Relaxed structures from a DFT study of In on Ge's site at the perfect screw dislocation in Ge (Fd-3m)

They can include metastable forms and reference structures, such as a clean host or a free molecule. Learned potentials proposed many of the starting structures, and made any amorphous part.

The defect in the dipole's cell (Ge575In, charge -1), relaxed in r2SCAN:
576
Lattice="21.2816 -19.7002 2.0054 20.7081 19.7002 -2.014 0 0 16.0607" pbc="T T T"
Ge 30.158 10.276 -0.951
Ge 13.866 6.9 -0.658
Ge 27.82 7.03 -0.699
Ge 13.87 9.358 -0.729
Ge 27.83 9.482 -0.727
Ge 16.19 10.192 -0.582
Ge 16.19 12.65 -0.561
Ge 25.486 13.592 -0.593
Ge 18.553 6.129 -0.479
Ge 25.509 6.19 -0.513
Ge 20.866 6.976 -0.457
Ge 20.857 9.435 -0.513
Ge 23.174 10.282 -0.544
Ge 23.167 12.744 -0.511
Ge 18.502 13.5 -0.484
Ge 25.508 3.73 -0.369
Ge 18.479 15.96 -0.369
Ge 23.208 2.884 -0.291
Ge 18.584 3.672 -0.329
Ge 20.786 16.816 -0.335
Ge 20.724 19.272 -0.098
Ge 16.449 0.373 -0.027
Ge 40.822 0.396 -0.043
Ge 36.144 3.559 0.042
Ge 14.192 -0.48 0.051
Ge 27.854 -0.423 0.05
Ge 5.843 0.475 0.072
In 32.27 3.812 0.131
Ge 30.049 0.537 0.349
Ge 25.739 -3.685 0.42
Ge 14.115 -2.944 0.376
Ge 5.723 2.923 0.355
Ge 28.051 -2.845 0.57
Ge 8.054 3.671 0.618
Ge 11.834 -3.878 0.672
Ge 8.049 6.15 0.724
Ge 11.82 -6.296 0.76
Ge 30.457 -6.967 0.865
Ge 31.299 7.146 1.031
Ge 10.359 9.422 1.004
Ge 9.46 -6.97 1.105
Ge 10.362 6.954 1.087
Ge 31.303 9.56 1.064
Ge 32.77 -6.156 1.208
Ge 12.695 10.199 1.227
Ge 32.754 -3.671 1.292
Ge 28.969 6.298 1.311
Ge 26.67 10.296 1.327
Ge 7.066 -2.77 1.439
Ge 12.759 2.794 1.404
Ge 15.052 6.101 1.4
Ge 17.366 9.387 1.439
Ge 26.67 12.763 1.367
Ge 15.004 13.501 1.411
Ge 35.079 -2.896 1.516
Ge 28.759 3.872 1.48
Ge 17.374 6.93 1.501
Ge 24.348 7.008 1.502
Ge 24.347 9.468 1.45
Ge 19.681 10.235 1.491
Ge 19.672 12.694 1.517
Ge 21.985 13.54 1.518
Ge 4.752 -3.64 1.557
Ge 15.075 3.64 1.556
Ge 22.035 6.161 1.564
Ge 21.957 15.998 1.641
Ge 10.76 -0.57 1.671
Ge 19.756 2.847 1.717
Ge 26.549 2.919 1.709
Ge 22.056 3.701 1.708
Ge 34.962 -0.423 1.757
Ge 37.302 0.363 1.897
Ge 17.542 -0.46 2.043
Ge 24.367 -0.412 2.022
Ge 2.297 0.435 1.962
Ge 12.976 0.366 1.966
Ge 19.842 0.394 1.995
Ge 26.619 0.448 1.954
Ge 6.983 -0.336 2.101
Ge 20.074 -16.848 2.224
Ge 37.157 2.81 2.162
Ge 22.371 -15.99 2.271
Ge 22.229 -3.712 2.311
Ge 17.595 -2.916 2.281
Ge 22.326 -13.532 2.414
Ge 19.948 -7.016 2.437
Ge 22.261 -6.17 2.449
Ge 15.288 -3.757 2.386
Ge 24.532 -2.858 2.359
Ge 4.557 3.74 2.37
Ge 15.315 -13.67 2.516
Ge 17.636 -12.796 2.45
Ge 24.639 -12.688 2.497
Ge 17.638 -10.327 2.516
Ge 24.633 -10.228 2.538
Ge 19.956 -9.477 2.474
Ge 15.299 -6.212 2.525
Ge 26.951 -6.926 2.621
Ge 10.626 -2.892 2.619
Ge 26.949 -9.383 2.681
Ge 29.297 -3.653 2.7
Ge 9.212 3.008 2.749
Ge 12.965 -9.486 2.753
Ge 12.986 -7.04 2.755
Ge 29.288 -6.126 2.813
Ge 32.293 3.871 2.779
Ge 9.111 0.599 3.037
Ge 30.069 0.654 2.994
Ge 32.441 6.281 2.997
Ge 30.136 10.347 3.12
Ge 33.975 -7.045 3.214
Ge 8.293 -6.118 3.19
Ge 11.553 6.113 3.165
Ge 8.313 -3.647 3.287
Ge 31.609 -2.872 3.333
Ge 11.561 3.642 3.311
Ge 13.864 9.398 3.288
Ge 27.821 9.506 3.334
Ge 30.053 3.074 3.375
Ge 13.875 6.931 3.361
Ge 27.816 7.046 3.364
Ge 16.19 10.212 3.418
Ge 16.18 12.672 3.427
Ge 25.484 13.578 3.412
Ge 36.264 -3.73 3.523
Ge 18.549 6.116 3.534
Ge 25.5 6.207 3.523
Ge 20.856 9.427 3.499
Ge 23.172 10.273 3.47
Ge 23.167 12.733 3.5
Ge 18.497 13.511 3.523
Ge 38.583 -2.91 3.647
Ge 3.552 -2.841 3.622
Ge 16.267 2.811 3.625
Ge 20.861 6.968 3.558
Ge 18.475 15.972 3.635
Ge 18.578 3.659 3.686
Ge 25.447 3.749 3.702
Ge 20.782 16.822 3.675
Ge 23.173 2.885 3.771
Ge 38.531 -0.451 3.864
Ge 27.958 -0.331 3.911
Ge 33.928 0.43 3.914
Ge 40.835 0.399 3.936
Ge 20.708 19.278 3.932
Ge 3.391 -0.396 3.956
Ge 20.998 -0.433 4.038
Ge 16.312 0.366 3.996
Ge 23.278 0.429 4.018
Ge 5.648 0.458 4.048
Ge 13.994 -0.494 4.103
Ge 23.539 -16.812 4.249
Ge 18.797 -16.036 4.22
Ge 18.759 -3.742 4.307
Ge 21.063 -2.888 4.287
Ge 31.739 -0.549 4.295
Ge 36.017 3.647 4.3
Ge 18.821 -13.579 4.431
Ge 21.142 -12.732 4.429
Ge 18.783 -6.201 4.439
Ge 25.739 -3.646 4.433
Ge 14.114 -2.941 4.391
Ge 5.733 2.921 4.366
Ge 25.811 -13.504 4.507
Ge 21.134 -10.27 4.483
Ge 16.466 -9.503 4.542
Ge 23.454 -9.425 4.529
Ge 16.469 -7.042 4.517
Ge 23.448 -6.962 4.482
Ge 33.669 2.861 4.498
Ge 14.118 -12.813 4.614
Ge 25.768 -6.114 4.582
Ge 28.053 -2.774 4.554
Ge 28.131 -12.687 4.686
Ge 14.15 -10.351 4.691
Ge 28.13 -10.231 4.704
Ge 11.78 -3.684 4.651
Ge 8.006 3.86 4.67
Ge 11.775 -6.16 4.766
Ge 8.007 6.279 4.753
Ge 30.464 -6.984 4.886
Ge 30.458 -9.445 4.96
Ge 31.303 7.063 5.048
Ge 10.366 9.427 5.02
Ge 10.36 6.967 5.094
Ge 31.323 9.502 5.065
Ge 9.445 -6.908 5.168
Ge 32.818 -6.286 5.209
Ge 32.823 -3.862 5.273
Ge 29.005 6.186 5.334
Ge 12.694 10.211 5.27
Ge 7.08 -2.816 5.423
Ge 12.771 2.756 5.45
Ge 15.051 6.086 5.411
Ge 17.366 9.385 5.44
Ge 26.644 10.329 5.356
Ge 26.648 12.784 5.398
Ge 15.02 13.474 5.428
Ge 35.102 -2.914 5.538
Ge 28.958 3.703 5.483
Ge 17.372 6.926 5.51
Ge 24.337 7.016 5.531
Ge 24.333 9.476 5.477
Ge 19.682 10.235 5.5
Ge 19.676 12.695 5.521
Ge 21.992 13.545 5.526
Ge 4.761 -3.662 5.558
Ge 15.084 3.619 5.574
Ge 22.026 6.167 5.586
Ge 21.969 16.005 5.645
Ge 9.082 0.548 5.676
Ge 19.734 2.85 5.747
Ge 26.652 2.928 5.697
Ge 35.173 -0.437 5.822
Ge 22.028 3.709 5.75
Ge 37.445 0.375 5.933
Ge 26.816 0.475 5.939
Ge 17.535 -0.465 6.011
Ge 6.866 -0.388 5.964
Ge 24.503 -0.395 6.033
Ge 2.301 0.433 6.019
Ge 19.817 0.394 5.989
Ge 12.859 0.322 6.131
Ge 20.008 -16.845 6.195
Ge 37.251 2.821 6.237
Ge 22.331 -15.999 6.255
Ge 22.243 -3.697 6.33
Ge 17.584 -2.919 6.289
Ge 22.323 -13.54 6.422
Ge 15.281 -3.768 6.405
Ge 24.553 -2.842 6.385
Ge 4.552 3.739 6.362
Ge 17.644 -12.765 6.469
Ge 24.64 -12.696 6.509
Ge 17.641 -10.305 6.534
Ge 24.63 -10.237 6.55
Ge 19.961 -9.463 6.492
Ge 19.955 -7.004 6.456
Ge 15.298 -6.225 6.531
Ge 22.271 -6.157 6.467
Ge 15.32 -13.598 6.572
Ge 26.949 -6.953 6.627
Ge 9.217 2.872 6.614
Ge 12.968 -9.499 6.734
Ge 26.956 -9.42 6.687
Ge 12.975 -7.039 6.717
Ge 29.269 -3.659 6.68
Ge 29.272 -6.132 6.818
Ge 10.626 -3.02 6.787
Ge 32.501 3.64 6.76
Ge 31.729 -0.599 6.94
Ge 32.511 6.121 6.921
Ge 10.729 -0.611 7.063
Ge 30.156 10.286 7.126
Ge 8.264 -6.095 7.242
Ge 31.625 -3.015 7.207
Ge 11.531 6.105 7.173
Ge 33.976 -7.032 7.278
Ge 11.52 3.632 7.293
Ge 27.821 7.044 7.34
Ge 13.871 9.357 7.296
Ge 27.824 9.495 7.318
Ge 8.27 -3.635 7.355
Ge 13.867 6.9 7.369
Ge 16.194 10.183 7.427
Ge 16.199 12.635 7.432
Ge 25.48 13.597 7.447
Ge 36.291 -3.771 7.522
Ge 30.187 2.904 7.463
Ge 25.513 6.199 7.532
Ge 20.851 9.44 7.52
Ge 23.167 10.288 7.494
Ge 23.161 12.75 7.524
Ge 18.507 13.495 7.534
Ge 3.574 -2.843 7.624
Ge 18.549 6.133 7.554
Ge 20.862 6.98 7.581
Ge 18.492 15.953 7.643
Ge 38.595 -2.919 7.667
Ge 16.273 2.82 7.657
Ge 18.572 3.676 7.714
Ge 25.524 3.741 7.705
Ge 20.797 16.812 7.683
Ge 33.878 0.334 7.819
Ge 23.219 2.89 7.77
Ge 38.557 -0.465 7.919
Ge 20.746 19.268 7.915
Ge 3.536 -0.394 7.974
Ge 20.981 -0.428 8.03
Ge 16.448 0.373 8.007
Ge 23.281 0.431 7.989
Ge 40.838 0.397 7.971
Ge 14.191 -0.481 8.084
Ge 27.856 -0.383 8.062
Ge 5.852 0.471 8.095
Ge 23.528 -16.808 8.24
Ge 18.86 -16.026 8.254
Ge 18.754 -3.734 8.319
Ge 21.06 -2.883 8.299
Ge 30.074 0.563 8.339
Ge 36.084 3.616 8.342
Ge 18.833 -13.57 8.443
Ge 21.15 -12.727 8.439
Ge 25.751 -3.666 8.449
Ge 14.114 -2.945 8.408
Ge 5.733 2.92 8.366
Ge 25.814 -13.504 8.526
Ge 21.14 -10.268 8.496
Ge 23.457 -9.425 8.541
Ge 16.462 -7.04 8.536
Ge 23.45 -6.966 8.497
Ge 18.777 -6.195 8.454
Ge 14.139 -12.784 8.645
Ge 16.467 -9.5 8.565
Ge 25.77 -6.128 8.593
Ge 28.07 -2.817 8.594
Ge 33.77 2.75 8.615
Ge 8.061 3.669 8.637
Ge 14.139 -10.315 8.715
Ge 28.127 -10.214 8.747
Ge 11.834 -3.878 8.707
Ge 28.126 -12.667 8.75
Ge 11.821 -6.298 8.794
Ge 8.05 6.147 8.751
Ge 30.462 -6.975 8.894
Ge 30.463 -9.442 8.975
Ge 31.367 6.937 9.037
Ge 10.359 9.414 9.034
Ge 10.362 6.948 9.115
Ge 31.361 9.413 9.056
Ge 9.461 -6.96 9.171
Ge 32.779 -6.177 9.238
Ge 32.786 -3.7 9.328
Ge 28.999 6.28 9.329
Ge 12.695 10.185 9.257
Ge 12.751 2.794 9.436
Ge 15.048 6.103 9.43
Ge 26.668 10.297 9.37
Ge 26.666 12.766 9.406
Ge 15.033 13.42 9.426
Ge 35.139 -2.992 9.54
Ge 7.06 -2.765 9.481
Ge 29.035 3.862 9.454
Ge 17.367 6.938 9.531
Ge 24.351 7.013 9.543
Ge 17.358 9.396 9.468
Ge 24.342 9.474 9.487
Ge 19.674 10.239 9.522
Ge 19.666 12.697 9.548
Ge 4.747 -3.635 9.593
Ge 15.064 3.641 9.589
Ge 22.037 6.164 9.6
Ge 21.977 13.546 9.551
Ge 10.755 -0.569 9.704
Ge 26.737 2.922 9.7
Ge 21.95 16.002 9.675
Ge 35.058 -0.559 9.782
Ge 19.753 2.851 9.756
Ge 22.056 3.703 9.753
Ge 37.36 0.353 9.931
Ge 2.315 0.435 9.979
Ge 12.972 0.365 9.997
Ge 19.84 0.396 10.03
Ge 26.649 0.454 9.99
Ge 17.54 -0.462 10.076
Ge 24.386 -0.399 10.054
Ge 6.977 -0.333 10.137
Ge 20.089 -16.844 10.202
Ge 37.391 2.815 10.21
Ge 22.383 -15.985 10.262
Ge 22.238 -3.704 10.34
Ge 17.593 -2.919 10.314
Ge 22.328 -13.528 10.436
Ge 15.285 -3.765 10.417
Ge 24.544 -2.848 10.389
Ge 4.576 3.741 10.377
Ge 17.656 -12.775 10.488
Ge 24.64 -12.686 10.521
Ge 19.964 -9.468 10.506
Ge 19.954 -7.008 10.468
Ge 22.268 -6.162 10.479
Ge 15.334 -13.617 10.591
Ge 17.645 -10.312 10.553
Ge 24.636 -10.226 10.564
Ge 26.957 -6.924 10.648
Ge 15.298 -6.223 10.557
Ge 26.952 -9.382 10.708
Ge 29.317 -3.653 10.722
Ge 10.622 -2.891 10.651
Ge 12.982 -9.508 10.786
Ge 12.984 -7.056 10.786
Ge 29.295 -6.127 10.838
Ge 9.203 3.008 10.781
Ge 32.636 3.59 10.92
Ge 30.114 0.597 10.98
Ge 32.567 6.077 10.985
Ge 9.106 0.6 11.072
Ge 30.18 10.249 11.12
Ge 33.98 -7.063 11.247
Ge 8.291 -6.115 11.239
Ge 11.549 6.111 11.198
Ge 8.309 -3.642 11.332
Ge 11.552 3.641 11.343
Ge 13.861 9.395 11.324
Ge 31.638 -2.894 11.356
Ge 30.248 2.991 11.39
Ge 13.871 6.929 11.395
Ge 27.851 7.014 11.4
Ge 27.841 9.476 11.355
Ge 25.476 13.582 11.445
Ge 36.327 -3.845 11.522
Ge 25.526 6.195 11.546
Ge 20.848 9.432 11.531
Ge 16.188 10.204 11.461
Ge 23.164 10.278 11.503
Ge 16.182 12.659 11.479
Ge 23.159 12.738 11.533
Ge 18.541 6.124 11.566
Ge 20.855 6.972 11.588
Ge 18.496 13.504 11.562
Ge 38.612 -2.94 11.669
Ge 3.544 -2.836 11.656
Ge 16.257 2.811 11.655
Ge 18.565 3.664 11.716
Ge 25.55 3.736 11.693
Ge 18.474 15.963 11.679
Ge 20.778 16.82 11.716
Ge 23.24 2.888 11.777
Ge 38.589 -0.482 11.883
Ge 27.99 -0.345 11.938
Ge 34.091 0.233 11.901
Ge 3.385 -0.391 11.99
Ge 16.307 0.364 12.027
Ge 23.293 0.432 12.049
Ge 40.883 0.386 11.957
Ge 20.709 19.275 11.979
Ge 13.989 -0.497 12.133
Ge 21.008 -0.428 12.067
Ge 5.641 0.465 12.083
Ge 23.568 -16.81 12.241
Ge 18.963 -16.027 12.243
Ge 18.764 -3.739 12.337
Ge 21.07 -2.884 12.316
Ge 31.811 -0.566 12.278
Ge 36.311 3.638 12.266
Ge 14.11 -2.946 12.421
Ge 5.72 2.926 12.398
Ge 18.849 -13.571 12.465
Ge 25.814 -13.504 12.531
Ge 21.161 -12.721 12.459
Ge 21.146 -10.261 12.514
Ge 23.455 -6.958 12.511
Ge 18.788 -6.197 12.47
Ge 25.748 -3.645 12.46
Ge 16.48 -9.5 12.583
Ge 23.464 -9.419 12.557
Ge 16.474 -7.04 12.551
Ge 25.774 -6.112 12.61
Ge 28.067 -2.786 12.578
Ge 34.151 2.595 12.59
Ge 14.172 -12.801 12.669
Ge 28.132 -12.69 12.713
Ge 14.164 -10.343 12.74
Ge 28.129 -10.234 12.731
Ge 11.776 -3.693 12.679
Ge 7.996 3.86 12.703
Ge 11.776 -6.171 12.792
Ge 8.002 6.279 12.784
Ge 30.46 -6.996 12.915
Ge 30.456 -9.454 12.988
Ge 31.376 6.908 13.091
Ge 10.356 6.966 13.126
Ge 10.361 9.426 13.053
Ge 31.359 9.389 13.067
Ge 9.464 -6.975 13.177
Ge 32.813 -6.308 13.24
Ge 32.827 -3.892 13.307
Ge 12.69 10.208 13.307
Ge 15.048 6.086 13.444
Ge 29.04 6.143 13.37
Ge 26.654 10.316 13.372
Ge 26.653 12.772 13.416
Ge 35.167 -3.109 13.528
Ge 7.069 -2.805 13.456
Ge 12.763 2.755 13.482
Ge 29.066 3.664 13.517
Ge 17.367 6.929 13.548
Ge 24.343 7.009 13.546
Ge 17.361 9.39 13.486
Ge 24.339 9.469 13.496
Ge 19.679 10.236 13.536
Ge 15.017 13.458 13.492
Ge 4.753 -3.657 13.593
Ge 15.077 3.618 13.606
Ge 22.029 6.166 13.606
Ge 19.672 12.696 13.563
Ge 21.987 13.546 13.563
Ge 9.076 0.551 13.713
Ge 26.725 2.91 13.707
Ge 22.046 3.707 13.745
Ge 21.962 16.007 13.687
Ge 35.301 -0.709 13.772
Ge 19.745 2.85 13.756
Ge 37.491 0.339 13.93
Ge 17.535 -0.465 14.038
Ge 6.857 -0.379 14
Ge 19.818 0.394 14.013
Ge 26.849 0.458 13.977
Ge 24.523 -0.395 14.061
Ge 2.299 0.434 14.061
Ge 20.153 -16.856 14.202
Ge 12.855 0.321 14.161
Ge 37.52 2.812 14.194
Ge 22.428 -15.994 14.27
Ge 17.585 -2.92 14.318
Ge 15.281 -3.769 14.434
Ge 22.25 -3.695 14.358
Ge 24.561 -2.844 14.414
Ge 4.553 3.741 14.41
Ge 22.342 -13.537 14.451
Ge 17.668 -12.763 14.511
Ge 24.651 -12.691 14.538
Ge 19.973 -9.458 14.524
Ge 19.962 -6.999 14.487
Ge 22.277 -6.154 14.496
Ge 15.356 -13.613 14.623
Ge 17.657 -10.301 14.574
Ge 24.636 -10.234 14.58
Ge 15.297 -6.227 14.564
Ge 9.206 2.875 14.65
Ge 26.96 -9.42 14.716
Ge 12.972 -7.042 14.747
Ge 26.948 -6.955 14.657
Ge 29.265 -3.666 14.71
Ge 12.972 -9.502 14.767
Ge 29.27 -6.135 14.846
Ge 10.625 -3.022 14.812
Ge 31.719 -0.584 14.917
Ge 10.726 -0.613 15.091
Ge 34.122 2.513 15.1
Ge 32.508 6.193 15.119
Ge 8.27 -6.114 15.24
Ge 31.612 -2.997 15.218
Ge 11.529 6.106 15.205
Ge 33.969 -7.035 15.317
Ge 11.514 3.633 15.327
Ge 8.272 -3.648 15.365
Ge 36.284 -3.791 15.602
Ge 33.982 0.157 15.612
Ge 38.585 -2.928 15.711
Ge 3.567 -2.84 15.661
Ge 16.28 2.819 15.68
Ge 29.948 2.881 15.68
Ge 38.541 -0.473 15.958
Ge 3.527 -0.392 16.017
Ge 23.282 0.427 16.01
Ge 20.982 -0.43 16.053
Ge 19.052 -16.023 16.245
Ge 23.532 -16.808 16.298
Ge 18.758 -3.73 16.348
Ge 21.063 -2.883 16.326
Ge 18.864 -13.576 16.477
Ge 21.167 -12.721 16.472
Ge 21.148 -10.267 16.528
Ge 23.446 -6.972 16.528
Ge 18.783 -6.188 16.483
Ge 25.814 -13.501 16.561
Ge 16.475 -9.483 16.596
Ge 23.461 -9.427 16.573
Ge 16.47 -7.028 16.567
Ge 25.763 -6.14 16.624
Ge 14.12 -12.753 16.685
Ge 14.152 -10.294 16.746
Ge 28.126 -12.665 16.784
Ge 28.126 -10.211 16.78
Ge 30.461 -9.435 17.007
